Formula	Symmetry	Case	Method	Result
Zn₂Mg₂Na₄SbAs₃	No. 42	-	HSE	ΔE_f -0.5 eV/atom
InSbF₆	No. 12	under +1.5% shear between [100] and [010]	r²SCAN	tangential stress 0.012 GPa